Calculated properties

formula; space group; case; theory; remark; result
TaPt; #129; neutral antisite Pt on the Ta sublattice, 32-atom cell; HSE06; -; N(E) within ~0.4 eV of E_F 0.452 states/eV per atom
MgRu6As4; #187; neutral antisite Mg on the As sublattice (6-fold site), 33-atom cell; r2SCAN; -; N(E) within ~0.4 eV of E_F 0.730 states/eV per atom
Zr3SnN; #63; P-for-N substitution, 1 in 6; N12; -; N(E) within ~0.4 eV of E_F 0.515 states/eV per atom
Ti3Se; #223; -; SG4; -; N(E) within ~0.4 eV of E_F 1.290 states/eV per atom
CoAl5; I4/mcm; Fe substituting for Co, 1 in 4; PBEsol; -; N(E) within ~0.4 eV of E_F 0.401 states/eV per atom
Sc4AsTe3; #65; Al-for-As substitution, 1 in 4; HSE06; -; N(E) within ~0.4 eV of E_F 0.408 states/eV per atom
Ni4AgIn; F-43m; -; HSE06; "not the ground state; doubtful"; N(E) within ~0.4 eV of E_F 0.627 states/eV per atom
CaBi2RuO6; #146; neutral antisite Ca on the Bi sublattice (site 2 of 2), 30-atom cell; PBEsol; -; "N(E) within ~0.4 eV of E_F 0.345 states/eV per atom; spin polarization ratio near the Fermi energy -67.07 %; total spin magnetic moment of the cell 7 μB; highest spin moment of any atom 1.352 μB"